DFT results

With r2SCAN+rVV10, we obtain for the etch step (*N)SiF3 + H(g) → *N• + SiHF3(g) (H• breaking the last Si-N back bond, from the Si side; once the site has reacted with 2 HF) on β-Si3N4(0001) with 6.0 F and 6.0 NH per nm² (1.50 nm² cell) a ΔZPE‡ (relative to the adsorbed state) of 0.11 eV, a ΔZPE (separated reactants → TS) of 0.15 eV, a ZPE correction to the reactant adsorption energy of 0.03 eV and a zero-point energy correction to the reaction energy from separated reactants to separated products of 0.15 eV.

Calculations on the etch step (*O)3Si(NH2) + HF(g) → (*O)3SiF + NH3(g) (HF replacing NH2, with a neighbouring group of the surface as the proton's relay) on α-cristobalite SiO2(101) with 4.9 NH2 per nm² (1.63 nm² cell) with r2SCAN+rVV10 (remark: the surface is metastable, as it has a lower form) yield a ΔZPE‡ (relative to the adsorbed state) of 0.04 eV, a ΔZPE (separated reactants → TS) of 0.13 eV, a ZPE correction to the reactant adsorption energy of 0.09 eV and a zero-point energy correction to the reaction energy from separated reactants to separated products of 0.04 eV.

With r2SCAN+rVV10, we obtain for the etch step (*Ge)(*GeH)2GeH + H2(g) → (*GeH)2GeH2 + *GeH (H2 breaking the Ge-Ge back bond) on hydrogen-terminated germanium (110) with one Ge-H bond per top-layer atom (1.36 nm² cell) a ΔZPE‡ (relative to the adsorbed state) of 0.03 eV, a ΔZPE (separated reactants → TS) of 0.06 eV, a ZPE correction to the reactant adsorption energy of 0.03 eV and a zero-point vibrational energy (ZPVE) contribution to the reaction energy from isolated reactants to product of 0.13 eV.